Computed values

(010)-oriented CoAs surface (Pnma), film thickness 7.0 Å by DFT (PBE) => workfunction 4.91 eV
(100)-oriented BaAgNiP2 surface (I-4m2), film thickness 6.2 Å by DFT-LDA => workfunction 3.53 eV
BiSbTe3, antimony-site silicon (5-fold site) in a sheet, 1 in every 6 substituted by DFT (PBEsol) (remark: doubtful) => workfunction 4.21 eV
Pt2GeSi (Pmma), (100) surface, 7.5 Å film by DFT (PBE) => workfunction 4.92 eV
NbBiCl (P3m1), nanosheet, 1 ML by DFT (PBE) (remark: doubtful) => workfunction 3.75 eV
(001)-oriented MnAu2 surface (I4/mmm), film thickness 4.3 Å by DFT-LDA => workfunction 4.83 eV
(111)-oriented L12 AuTi3 surface, film thickness 11.6 Å by DFT (PBEsol) => workfunction 4.37 eV
(110)-oriented Ni surface (Fm-3m), film thickness 7.3 Å by DFT (PBEsol) => workfunction 4.58 eV; vs experimental value: work function 5.04 eV (fcc, single crystal, (110) face, photoemission)
C40 NbSi2 (P6222), (0001) surface, 6.6 Å film by DFT (PBEsol) => workfunction 4.15 eV; vs experimental value: NbSi2 (P6222): work function 4.34 eV
Ta, (001) slab, approximately 10 Å thick by DFT (PBE) => workfunction 3.80 eV
(001)-oriented Hf2TiN3 surface (Immm), film thickness 14.0 Å by DFT (PBEsol) => workfunction 3.62 eV
AlSb, neutral Al vacancy in a sheet, 36-atom cell by WC (remark: doubtful) => workfunction 4.04 eV